Simulation summary

crystal, theory, Si-S distance to the leaving ligand in the reactant [Å], total Wiberg-Mayer bond order to the leaving ligand, relaxed force constant of the bond that breaks [N/m], Bader charge on the leaving ligand in the reactant [e], electronic dissociation energy to unrelaxed fragments [kJ/mol]
gas-phase reaction Si(OMe)3(SMe) → Si(OMe)3 + SMe, PBE0-D3(BJ), 2.113, 0.92, 256, -0.70, 395